Computed values

compound  space group  system  method  result
HfMoNb  P4/nmm, tetragonal  -  PBEsol  c33 231.3 GPa; c44 13.34 GPa; isotropic Poisson ratio (VRH) 0.410; polycrystalline longitudinal elastic wave velocity v_l 4.219 km s⁻¹; transverse wave speed c_T in a polycrystalline solid 1.645 km s⁻¹; θ_D from the mean sound velocity 212.3 K
ScRuC2  P4/nmm, tetragonal  -  r2SCAN  c33 370.8 GPa; c44 44.87 GPa; isotropic Poisson ratio (VRH) 0.372; polycrystalline longitudinal elastic wave velocity v_l 6.865 km s⁻¹; transverse wave speed c_T in a polycrystalline solid 3.097 km s⁻¹; θ_D from the mean sound velocity 458.4 K
Ca4Au3Sb  I4/mmm  -  PBEsol  c33 86.99 GPa; c44 29.39 GPa; isotropic Poisson ratio (VRH) 0.284; polycrystalline longitudinal elastic wave velocity v_l 3.470 km s⁻¹; transverse wave speed c_T in a polycrystalline solid 1.907 km s⁻¹; θ_D from the mean sound velocity 219.6 K
K5CuO2Te  P4/mmm, tetragonal  -  r2SCAN  c33 50.86 GPa; c44 8.03 GPa; isotropic Poisson ratio (VRH) 0.302; polycrystalline longitudinal elastic wave velocity v_l 3.893 km s⁻¹; transverse wave speed c_T in a polycrystalline solid 2.073 km s⁻¹; θ_D from the mean sound velocity 225.1 K
BaSrCl4  P4/mmm, tetragonal  -  PBEsol  c33 65.02 GPa; c44 9.91 GPa; isotropic Poisson ratio (VRH) 0.331; polycrystalline longitudinal elastic wave velocity v_l 3.975 km s⁻¹; transverse wave speed c_T in a polycrystalline solid 1.996 km s⁻¹; θ_D from the mean sound velocity 215.4 K
Mg2Ir3Ga  R-3m, rhombohedral  lattice fixed to that of Mg2Co3Ga  HSE06  c33 265.4 GPa; c44 49.37 GPa; isotropic Poisson ratio (VRH) 0.422; polycrystalline longitudinal elastic wave velocity v_l 4.748 km s⁻¹; transverse wave speed c_T in a polycrystalline solid 1.748 km s⁻¹; θ_D from the mean sound velocity 239.0 K
Li3AcSb2  P-3m1, trigonal  -  PBEsol  c33 88.35 GPa; c44 30.92 GPa; isotropic Poisson ratio (VRH) 0.212; polycrystalline longitudinal elastic wave velocity v_l 3.789 km s⁻¹; transverse wave speed c_T in a polycrystalline solid 2.291 km s⁻¹; θ_D from the mean sound velocity 262.5 K
CsPdO6Br  P312, trigonal  -  PBEsol  c33 64.69 GPa; c44 12.46 GPa; isotropic Poisson ratio (VRH) 0.308; polycrystalline longitudinal elastic wave velocity v_l 4.405 km s⁻¹; transverse wave speed c_T in a polycrystalline solid 2.322 km s⁻¹; θ_D from the mean sound velocity 304.9 K
RuTi3Al4  P4/mmm, tetragonal  -  HSE06  c33 167.3 GPa; c44 124.4 GPa; isotropic Poisson ratio (VRH) 0.274; polycrystalline longitudinal elastic wave velocity v_l 7.101 km s⁻¹; transverse wave speed c_T in a polycrystalline solid 3.960 km s⁻¹; θ_D from the mean sound velocity 528.6 K
Ni4SnSb  P4mm, tetragonal  -  r2SCAN  c33 260.6 GPa; c44 44.57 GPa; isotropic Poisson ratio (VRH) 0.346; polycrystalline longitudinal elastic wave velocity v_l 4.814 km s⁻¹; transverse wave speed c_T in a polycrystalline solid 2.337 km s⁻¹; θ_D from the mean sound velocity 322.8 K
NaCrTe2  P-3m1, trigonal  -  r2SCAN  c33 58.81 GPa; c44 21.25 GPa; maximum local spin moment 3.336 μ_B; isotropic Poisson ratio (VRH) 0.238; polycrystalline longitudinal elastic wave velocity v_l 3.721 km s⁻¹; transverse wave speed c_T in a polycrystalline solid 2.180 km s⁻¹
NbPtS3Se  P3m1, trigonal  -  r2SCAN+rVV10  c33 34.97 GPa; c44 16.40 GPa; isotropic Poisson ratio (VRH) 0.231
SrCa3Mg4  P4/mmm, tetragonal  -  vdW-DF-cx  c33 35.39 GPa; c44 23.60 GPa; isotropic Poisson ratio (VRH) 0.235; polycrystalline longitudinal elastic wave velocity v_l 4.745 km s⁻¹; transverse wave speed c_T in a polycrystalline solid 2.792 km s⁻¹; θ_D from the mean sound velocity 290.8 K
Ta8Ru3Zn  P4/mmm, tetragonal  -  HSE06  c33 325.4 GPa; c44 118.8 GPa; isotropic Poisson ratio (VRH) 0.348
Zr2CoAs2  P63/mmc, hexagonal  -  PBEsol  c33 161.8 GPa; c44 103.4 GPa; maximum local spin moment 0.489 μ_B; isotropic Poisson ratio (VRH) 0.294; polycrystalline longitudinal elastic wave velocity v_l 5.667 km s⁻¹; transverse wave speed c_T in a polycrystalline solid 3.059 km s⁻¹
Zr2NbGe2  P4/mbm, tetragonal  -  PBEsol  c33 231.7 GPa; c44 116.7 GPa; isotropic Poisson ratio (VRH) 0.233; polycrystalline longitudinal elastic wave velocity v_l 6.095 km s⁻¹; transverse wave speed c_T in a polycrystalline solid 3.595 km s⁻¹; θ_D from the mean sound velocity 452.3 K
K2HgGeSe4  I-42m  -  r2SCAN  c33 73.63 GPa; c44 8.69 GPa; isotropic Poisson ratio (VRH) 0.279; polycrystalline longitudinal elastic wave velocity v_l 2.872 km s⁻¹; transverse wave speed c_T in a polycrystalline solid 1.590 km s⁻¹; θ_D from the mean sound velocity 173.6 K
KSbF6  R-3  -  r2SCAN  c33 42.44 GPa; c44 9.14 GPa; isotropic Poisson ratio (VRH) 0.262; polycrystalline longitudinal elastic wave velocity v_l 3.191 km s⁻¹; transverse wave speed c_T in a polycrystalline solid 1.811 km s⁻¹; θ_D from the mean sound velocity 245.1 K
V2WCr2  R-3m, rhombohedral  -  PBEsol  c33 336.9 GPa; c44 118.2 GPa; isotropic Poisson ratio (VRH) 0.334; polycrystalline longitudinal elastic wave velocity v_l 6.092 km s⁻¹; transverse wave speed c_T in a polycrystalline solid 3.041 km s⁻¹; θ_D from the mean sound velocity 435.0 K
TlLaIn2Cl6  R3, rhombohedral  -  PBEsol  c33 11.12 GPa; c44 4.59 GPa; isotropic Poisson ratio (VRH) 0.404; transverse wave speed c_T in a polycrystalline solid 0.865 km s⁻¹; θ_D from the mean sound velocity 89.87 K
CdAl2O4  P-42m  on the lattice of CdGa2O4  PBEsol  c33 141.7 GPa; c44 39.66 GPa; isotropic Poisson ratio (VRH) 0.289; polycrystalline longitudinal elastic wave velocity v_l 6.017 km s⁻¹; transverse wave speed c_T in a polycrystalline solid 3.280 km s⁻¹; θ_D from the mean sound velocity 451.1 K
Sr3Ta2HfO9  P-3m1, trigonal  -  HSE06  c33 269.4 GPa; c44 118.0 GPa; isotropic Poisson ratio (VRH) 0.312; polycrystalline longitudinal elastic wave velocity v_l 6.197 km s⁻¹; transverse wave speed c_T in a polycrystalline solid 3.241 km s⁻¹; θ_D from the mean sound velocity 455.2 K
TaMo2N3  R32, rhombohedral  -  HSE06  c33 797.6 GPa; c44 175.5 GPa; isotropic Poisson ratio (VRH) 0.268; polycrystalline longitudinal elastic wave velocity v_l 7.658 km s⁻¹; transverse wave speed c_T in a polycrystalline solid 4.309 km s⁻¹; θ_D from the mean sound velocity 659.4 K
Hf3Sn2  P4/mbm  -  optB88-vdW  c33 148.3 GPa; c44 70.76 GPa; isotropic Poisson ratio (VRH) 0.280; polycrystalline longitudinal elastic wave velocity v_l 4.011 km s⁻¹; transverse wave speed c_T in a polycrystalline solid 2.219 km s⁻¹; θ_D from the mean sound velocity 260.0 K
BeFeSi  I4mm, tetragonal  -  PBEsol  c33 460.1 GPa; c44 227.1 GPa; isotropic Poisson ratio (VRH) 0.174; polycrystalline longitudinal elastic wave velocity v_l 9.135 km s⁻¹; transverse wave speed c_T in a polycrystalline solid 5.741 km s⁻¹; θ_D from the mean sound velocity 886.9 K
CsAcS2  P63/mmc  -  PBEsol  c33 57.68 GPa; c44 17.26 GPa; isotropic Poisson ratio (VRH) 0.280; polycrystalline longitudinal elastic wave velocity v_l 3.452 km s⁻¹; transverse wave speed c_T in a polycrystalline solid 1.908 km s⁻¹; θ_D from the mean sound velocity 195.9 K
CaAuLi3  I4mm  -  r2SCAN  c33 25.65 GPa; c44 9.44 GPa; isotropic Poisson ratio (VRH) 0.299; polycrystalline longitudinal elastic wave velocity v_l 3.082 km s⁻¹; transverse wave speed c_T in a polycrystalline solid 1.649 km s⁻¹; θ_D from the mean sound velocity 193.6 K
CaRhPdGe2  I-4m2, tetragonal  -  r2SCAN  c33 161.2 GPa; c44 50.75 GPa; isotropic Poisson ratio (VRH) 0.320; polycrystalline longitudinal elastic wave velocity v_l 4.730 km s⁻¹; transverse wave speed c_T in a polycrystalline solid 2.432 km s⁻¹; θ_D from the mean sound velocity 308.4 K
CsCdCl2Br  P4/mmm, tetragonal  -  BLYP  c33 41.79 GPa; c44 8.74 GPa; isotropic Poisson ratio (VRH) 0.297; polycrystalline longitudinal elastic wave velocity v_l 3.174 km s⁻¹; transverse wave speed c_T in a polycrystalline solid 1.706 km s⁻¹; θ_D from the mean sound velocity 174.8 K
Hf2Cu2SnSiAs2  P-4m2, tetragonal  -  r2SCAN  c33 177.2 GPa; c44 62.90 GPa; isotropic Poisson ratio (VRH) 0.266; polycrystalline longitudinal elastic wave velocity v_l 4.787 km s⁻¹; transverse wave speed c_T in a polycrystalline solid 2.704 km s⁻¹; θ_D from the mean sound velocity 348.4 K
PoSbBr  P3m1, trigonal  -  rev-vdW-DF2  c33 34.50 GPa; c44 16.17 GPa; isotropic Poisson ratio (VRH) 0.265
TaW2  P63/mmc, hexagonal  -  PBEsol  c33 362.8 GPa; c44 65.67 GPa; isotropic Poisson ratio (VRH) 0.363; polycrystalline longitudinal elastic wave velocity v_l 4.609 km s⁻¹; transverse wave speed c_T in a polycrystalline solid 2.139 km s⁻¹; θ_D from the mean sound velocity 278.6 K